Calculated properties

- Cu6Al5 (C2/c), +3% biaxial strain in the (001) plane, other dimensions held: PET-OMAD-S (machine-learned potential) energy relative to the unstrained cell 17.56 meV/atom, mean in-plane stress, positive in tension 6.080 GPa
- Li2AgBi (F-43m), +1% uniaxial strain along [001]: PET-OMat-S (machine-learned potential) energy relative to the unstrained cell 0.018 meV/atom, uniaxial stress, positive in tension 0.020 GPa
- Fe5Co6Pt2Ni (P4mm), +3% uniaxial strain along [110]: PET-OMat-S (machine-learned potential) energy relative to the unstrained cell 5.744 meV/atom, uniaxial stress, positive in tension 5.202 GPa
- layered hexagonal AlN (P6_3/mmc), +2.4% uniaxial strain along [0001], other dimensions held: MACE-MPA-0+D3(BJ) (machine-learned potential) energy relative to the unstrained cell 4.778 meV/atom, uniaxial stress, positive in tension 6.295 GPa